First-principles data

| crystal | space group | case | functional | remark | result |
|---|---|---|---|---|---|
| amorphous In-Ga-Zn-O (In:Ga:Zn = 2:2:1) | - | In atom (bonded to 5 O; 2.80 Å from the defect) at interstitial H (charge -1; as a hydroxyl; nearest metals Zn at 2.5 Å, In at 2.7 Å, In at 2.8 Å, Ga at 2.9 Å and Zn at 2.9 Å) | DFT (r2SCAN) | not checked against measurements; a learned potential made the glass; it may ionize in a larger cell; metals trap two of the electrons, and in HSE06 such forms are almost never as stable as charge +1; includes a lasting rearrangement of the glass; without the cell's charged background, about 0.2 eV higher per unit of positive charge; with the core hole its sign may differ | ΔE$_{B}$(In 1s, initial state) with respect to the pristine-film In average 0.55 eV; defect-induced initial-state shift in the In 1s binding energy of the same atom 0.27 eV |
| β-Si3N4(0001) with 6.0 Cl and 6.0 NH per nm² and adsorbed AlCl3 | - | coverage 0.67 per nm², intact | CCSD(T)-corrected RPA+rSE//r2SCAN+rVV10 | not checked against measurements; counts from the monomer, though the vapour can be largely dimers | E$_{slab}$+ads − E$_{slab}$ − E$_{ads}$,free -0.47 eV |
| gas-phase dissociative ionization e⁻ + GeMe3(OH) → GeMe3 + OH⁺ + 2 e⁻ | - | - | r2SCAN-D4//ωB97X-D3(BJ) | not checked against measurements | 0 K thermochemical limit for the reaction 17.39 eV |
| amorphous In-Ga-Zn-O (In:Ga:Zn = 3:2:1) | - | O atom (bonded to 3 In and 1 Ga; 3.09 Å from the defect) at an O vacancy (charge 0; the missing O was bonded to 2 In and 2 Ga; nearest metals In at 1.9 Å, Ga at 2.2 Å, In at 2.3 Å, Ga at 2.4 Å and In at 2.9 Å) | DFT (r2SCAN) | such values missed their lab check; a learned potential made the glass | oxygen-17 quadrupolar coupling C_Q 2.09 MHz; quadrupolar asymmetry parameter η$_{Q}$ 0.63 |
| the reaction Ta(CH3O)5(g) + 2 SiHCl3(g) → TaSi2(s) + 5 CO(g) + 11/2 H2(g) + 6 HCl(g) | - | - | rev-vdW-DF2 | this method missed its lab check, putting depositions too far uphill | ΔE$_{el}$ for the reaction 14.80 eV; Δ$_{r}$G at 200 °C, p$_{i}$ = 1 bar for every gas 4.46 eV; Δ$_{r}$G at 300 °C, p$_{i}$ = 1 bar for every gas 2.70 eV; Δ$_{r}$G at 400 °C, p$_{i}$ = 1 bar for every gas 0.94 eV |
| gaseous GaO2 | - | name: gallium dioxide | r2SCAN-D4//ωB97X-D3(BJ) | not checked against measurements | vertical ionization energy 10.71 eV; vertical electron affinity 3.59 eV; vertical detachment energy (VDE) of the anion 3.64 eV |
| sinoite (Si$_{2}$N$_{2}$O) | - | oxygen divacancy, charge -1, spin 1/2, about Cs symmetry, nucleus: N with 3 Si at 1.72 to 1.83 Å, 1.83 Å from the atom with the most spin, mean of 2 alike | r2SCAN on HSE06 geometries | in a test radical the isotropic part was over 25% off the all-electron value | isotropic hyperfine parameter A$_{iso}$ of ¹⁴N 17.1 MHz; ¹⁴N dipolar HFCC A$_{dip}$ (A∥ = A$_{iso}$ + 2A_dip) 0.89 MHz |
| 2H-WSe$_{2}$ | - | C at the Se position | hybrid DFT (HSE06) | - | acceptor ionization energy (-/0) 0.81 eV; transition level ε(-/0) measured down from the CBM 0.71 eV |
| O vacancy near the monoclinic-HfO$_{2}$(001)/amorphous-SiO$_{2}$ interface | - | 3.4 Å into the amorphous SiO2 from interface 1, at a site bonded to 2 Si, Fermi level at the VBM of monoclinic HfO2, against O2 molecules | DFT (r2SCAN) | one site in one model; not checked against measurements | formation energy (q = +2) 3.14 eV; formation energy (q = +1) 4.94 eV; formation energy (q = 0) 6.29 eV; formation energy (q = -1) 11.37 eV; formation energy (q = -2) 16.38 eV |
| gas-phase reaction TeHBr → TeH + Br | - | - | a collision-limit estimate on CCSD(T)//PBE0-D3(BJ) | not checked against measurements; spin-orbit coupling is treated only roughly | log10 of the upper limit to the high-pressure-limit rate constant (s⁻¹) at 200 °C -6.5; log10 of the upper limit to the high-pressure-limit rate constant (s⁻¹) at 300 °C -2.7; log10 of the upper limit to the high-pressure-limit rate constant (s⁻¹) at 400 °C -0.1 |
| hydroxyl-terminated β-Ga$_{2}$O$_{3}$(010), 5.8 terminal OH and 5.8 bridging OH per nm² | - | reaction O-H* + InCp → O-In* + CpH (first ligand exchange), 1.37 nm² slab cell | r2SCAN+rVV10 | - | d(In-O) of the new bond, product 2.21 angstrom |
| crystalline GeH$_{4}$ | - | molecules packed in space group P212121, Z(primitive) = 4 | PBE0-D4//rev-vdW-DF2 | the same calculation in rev-vdW-DF2 missed its lab check on differences between like compounds; melting and decomposition are ignored | log10 of the -175 °C saturation vapor pressure in Pa 0.7; log10 of the -125 °C saturation vapor pressure in Pa 4.3; log10 of the 25 °C saturation vapor pressure in Pa 7.6; sublimation temperature at 1 Torr vapor pressure 113 K |
| amorphous SiO2 with 4.1 OH per nm² | - | reaction [C2H3O2]* + HfCp2Cl2 → Cl* + [C2H3O2]Hf(C5H5)2Cl (HfCp2Cl2 = dichlorobis(cyclopentadienyl)hafnium) at a full inhibitor layer of acetic acid (bound by AcOH + OH* → C2H3O2* + H2O; 3.4 per nm²), 1.45 nm² cell | ωB97M-V//r2SCAN+rVV10 | not checked against measurements; a spectator ligand has slipped on or left its metal; from a constrained structure, not a true saddle; one patch of a glass that a learned potential made; the slab has a lower form | transition-state level, with the zero of energy at the separated reactants 1.32 eV; activation energy from the adsorbed state 2.37 eV |
| bare alpha-Al$_{2}$O$_{3}$ (0001) | - | surface Al atom (bonded to 3 O, and to 2 Cl of the adsorbate; 0.5 Å above the adsorbate-free surface's top heavy atom) beside reacted Si2Cl6 (split into Cl5Si2 (on Al and O) and Cl (on Al)), 0.73 nm⁻² coverage | PBEsol ΔSCF on r2SCAN+rVV10 geometries | its lab check passed, but had no case like this; its calibration, in a metal, may not carry over; other products may be lower | Al 2p3/2 XPS binding energy referred to the vacuum level of the surface before adsorption and calibrated to a single measured peak 79.09 eV |
| gaseous RhCp(NMe3) | - | name: (cyclopentadienyl)(trimethylamine)rhodium | PBE0-D3(BJ)//ωB97X-D3(BJ) | not checked against measurements; a ground state's spin is unsure; the ion is at best metastable; a dipole-bound anion wouldn't show in this basis | adiabatic electron affinity -0.04 eV |
| reaction CF$_{3}$CF$_{2}$CHF$_{2}$(g) + e⁻ → CHF$_{2}$CF$_{2}$⁻(g) + CF$_{3}$(g) | - | parent molecule: 1,1,1,2,2,3,3-heptafluoropropane | B2GP-PLYP-D3(BJ)//ωB97X-D3(BJ) | not checked against measurements | 0 K thermochemical limit for the reaction 2.33 eV |
| gas-phase ion-pair formation e⁻ + RuEt(CO)2 → Ru(CO)2⁻ + C2H5⁺ + e⁻ | - | - | B2GP-PLYP-D3(BJ)//ωB97X-D3(BJ) | not checked against measurements | 0 K thermochemical limit for the reaction 9.10 eV |
| In(SiH$_{3}$)$_{3}$ → In(SiH$_{3}$)$_{2}$ + SiH$_{3}$ (gas phase) | - | - | CCSD(T)//ωB97X-D3(BJ) | not checked against measurements | bond dissociation energy at 0 K 2.59 eV |
| V_O+2H complex in a-InGaZnO (In:Ga:Zn = 1:1:4) | - | site-averaged value | HSE06 + transition-state theory with r2SCAN prefactors | a learned potential made the glass; not checked against measurements | decimal logarithm of the per-second rate of the lowest-barrier step from two metal-bonded H to one metal-bonded H plus a hydroxyl group at 100 °C, charge 0 -7.2; decimal logarithm of the per-second rate of the lowest-barrier step from two metal-bonded H to one metal-bonded H plus a hydroxyl group at 250 °C, charge 0 -1.6; decimal logarithm of the per-second rate of the lowest-barrier step from two metal-bonded H to one metal-bonded H plus a hydroxyl group at 400 °C, charge 0 1.7 |
| amorphous In-Ga-O with In:Ga = 1:1 | - | O atom (of a hydroxyl; neighbours Ga at 2.04 Å (which has 5 O), In at 2.09 Å (6 O); H at 0.982 Å; 0.98 Å from the defect) at interstitial H (charge +1; as a hydroxyl; nearest metals In at 2.7 Å, Ga at 2.7 Å, In at 2.7 Å, Ga at 2.8 Å and In at 2.9 Å), broadening of 1 eV, energy axis shifted so the ZnO peak matches experiment | r2SCAN with half a core hole | such values missed their lab check; a learned potential made the glass; includes a lasting rearrangement of the glass | O K-edge XANES onset energy at σ = 0.25 Mb 532.83 eV; centroid energy of the O K-edge absorption spectrum between 528 and 548 eV 540.34 eV; O K-edge XAS peak position (1st of 4 peaks) 533.7 eV; position of the 2nd of 4 oxygen K-edge absorption peaks 537.0 eV; O K-edge XANES peak position (peak 3 of 4) 539.3 eV; O K-edge XANES peak energy (peak 4 of 4) 542.2 eV |
| clean (110) surface of molybdenum | - | surface Mo atom (bonded to 10 Mo, and to O of the adsorbate; 0.1 Å above the adsorbate-free surface's top heavy atom; one of 6 alike) beside intact adsorbed RuO4, 0.89 nm⁻² coverage | r2SCAN ΔSCF on r2SCAN+rVV10 geometries | its lab check passed, but had no case like this; partly dissociated, with a bond stretched by over 18%; at best metastable, as a reacted form is lower | E$_{B}$(Mo 3d5/2) (E$_{F}$ = 0, calibrated to one experimental line) 227.89 eV; E$_{B}$(Mo 3d5/2) − E$_{B}$(substrate Mo 3d5/2) -0.01 eV; initial-state contribution to the Mo 3d5/2 core-level shift relative to the substrate peak 0.17 eV; relaxation contribution to the Mo 3d5/2 chemical shift with respect to the substrate peak -0.18 eV |
| HfZrO$_{4}$ | P-1, #2 | N in an interstitial position, chemically ordered alloy | DFT (r2SCAN) | - | Bader charge on N for defect charge state q = +3 0.49 e; Bader charge on N for defect charge state q = +2 0.18 e; Bader charge on N for defect charge state q = +1 -0.17 e; Bader charge on N for defect charge state q = -1 -0.91 e |
| gas-phase reaction CH2CHOH → CH2CO + H2 | - | - | r2SCAN-D4//PBE0-D3(BJ) | the same calculation in ωB97M-V missed its lab check on main-group barriers | single-step activation enthalpy at 298 K 325.0 kJ/mol |
| SiH$_{2}$Cl* → SiHCl* + H* on Co/Si-terminated CoSi$_{2}$(110) | - | - | r2SCAN+rVV10//rev-vdW-DF2 | not checked against measurements | reaction energy at infinite separation of the adsorbed species 0.01 eV |
| β-ZrF4(-111) | - | reaction Zr* + 4 F* + 2 SiBr4(g) → Zr vacancy + ZrF2Br2(g) + 2 SiFBr3(g) at a top Zr atom (originally bonded to 6 F), 1.80 nm² cell | RPBE//r2SCAN+rVV10 | r2SCAN+rVV10 missed its lab check on which materials etch | energy change of the overall reaction per etched atom 0.08 eV |
| gas-phase reaction Hf(MeCp)2(CH3)2 + cyclo[NHSiH2NHSiH2] → Hf(cyclo[NSiH2NHSiH2])(MeCp)(CH3)2 + MeCpH | - | second reactant: a molecular model of a silazane ring of two Si; surface modeled: silicon nitride; MeCpH: 1-methylcyclopentadiene | transition-state theory with Eckart tunneling on ωB97M-V//ωB97X-D3(BJ) | not checked against measurements; a structure keeps a stray imaginary mode | log10 k$_{HPL}$ at 100 °C (k in cm³/molecule/s) -32.6; log10 k$_{HPL}$ at 200 °C (k in cm³/molecule/s) -29.1; log10 k$_{HPL}$ at 300 °C (k in cm³/molecule/s) -26.8; log10 k$_{HPL}$ at 400 °C (k in cm³/molecule/s) -25.1 |
| gas-phase dissociative electron attachment e⁻ + Sb(vinyl)2 → Sb(vinyl) + C2H3⁻ | - | - | r2SCAN-D4//ωB97X-D3(BJ) | not checked against measurements | 0 K thermochemical limit for the reaction 2.11 eV |
| AlN(0001), with NH2 on three in four of the top Al atoms and NH3 on the rest | - | - | HSE06//r2SCAN+rVV10 | the slab has an unscreened polarization field; this level lies at the slab's back; a thin slab's edges, which may be those of its other face | CBM energy relative to vacuum -2.40 eV |
| C-doped m-HfO$_{2}$ (P21/c), 12.5 cat% C | - | zero stress, one Hf$_{28}$C$_{4}$O$_{64}$ special quasirandom structure (SQS) | r2SCAN+rVV10 | not checked against measurements | shortest pseudocubic lattice parameter 5.103 angstrom; pseudocubic lattice parameter b$_{pc}$, with a$_{pc}$ ≤ b$_{pc}$ ≤ c$_{pc}$ 5.121 angstrom; longest pseudocubic lattice constant 5.334 angstrom |
| Al(CH$_{3}$CH(CH$_{3}$)O)I_ads → Al(CH$_{3}$CH(CH$_{3}$)O)_ads + I_ads on Al$_{3}$Ti(110) (Al termination) | - | - | r2SCAN+rVV10//rev-vdW-DF2 | this method puts whole depositions too far uphill | reaction energy at infinite separation of the adsorbed species 0.80 eV |
| GaN | - | P in an interstitial position | DD-RSH-CAM | a lower state may be missing; this method missed its lab check | lowest stable charge state q -1 e |
| Si(111) with each topmost Si atom capped by a single CH$_{3}$ group | - | band of the rock of CH3 bonded to Si (18 modes per cell), lateral cell size 1.2 nm² | r2SCAN+rVV10 | - | harmonic vibrational frequency (intensity-weighted average) 760 cm-1; harmonic frequency ω of the deuterated analog (D for H) 593 cm-1 |